r2SCAN+rVV10 with HSE06 band edges predicts that R-3m B13C2(01-12) on F-43m ZnS(110) (remark: this method failed a lab check: a barrier's change between two metals on one substrate) has an electron barrier of 2.06 eV and a hole barrier of 1.35 eV.